Calculated properties

Q: What does r2SCANh give for Ca1 Mo2 O7 (P21)?
A: The formation energy is -2.35 eV/atom.